DFT results

- CaYNi2 (space group P4/mmm): PBEsol E_f -0.18 eV per atom
- Rb2PdCdHgCl8 (space group Cm): r2SCAN+D3(BJ)-ATM E_f -1.42 eV per atom
- Li2SrSnTe2Se2 (space group Fmm2): LDA E_f -0.99 eV per atom
- SrCdAgSn2 (space group I-4m2): r2SCAN E_f -0.40 eV per atom
- MgYZn2Al (space group I-4m2): HSE06 E_f -0.32 eV per atom
- ZnCP2 (space group R-3m): PBEsol E_f 0.58 eV per atom
- SrGeP2 (space group I-42d): PBEsol E_f -0.57 eV per atom
- CsLiO2Cl (space group Cm): SOGGA E_f -1.19 eV per atom
- NbIrIn (space group P-62m): vdW-DF-C09 (remark: doubtful: it includes the strain energy of another functional's geometry) E_f -0.26 eV per atom
- NbWRuC3 (space group Amm2): PET-MAD-S 1.6 (machine-learned potential) E_f -0.06 eV per atom
- Zr3IrRh2Zn3 (space group P-62m): r2SCAN E_f -0.67 eV per atom
- ordered CdS0.6Se0.2Te0.2 (space group R3m): r2SCAN E_f -0.73 eV per atom
- MoNiRu (space group P-6m2): PBEsol E_f 0.15 eV per atom
- calcium hexafluoroplumbate (space group R-3): r2SCAN E_f -2.91 eV per atom
- Pt2Cu3Ag3 (space group Fmmm): r2SCAN+D3(BJ)-ATM+SOC E_f 0.02 eV per atom
- Ti6ZnAl (space group Pm-3): PBEsol E_f -0.19 eV per atom
- SnPb2SiO8 (space group C2/m): r2SCAN E_f -1.58 eV per atom
- ordered In0.75Al0.25Sb0.25P0.75 (space group Pmm2): MS2 (remark: doubtful: it includes the strain energy of another functional's geometry) E_f -0.24 eV per atom
- Mg6In2O (space group P4/mmm): LDA E_f -0.66 eV per atom
- barium bismuthate (space group P-1): SevenNet-l3i5 (machine-learned potential) E_f -1.82 eV per atom
- TaRuNiCu (space group Pmmm): r2SCAN+rVV10 E_f -0.22 eV per atom
- Zr4Ta4HgAu3 (space group I4mm): r2SCAN+D3(BJ)-ATM E_f -0.28 eV per atom
- FrCdI3 (space group Pm-3m): LAK E_f -1.28 eV per atom
- RhPTe (space group P213): PBEsol E_f -0.59 eV per atom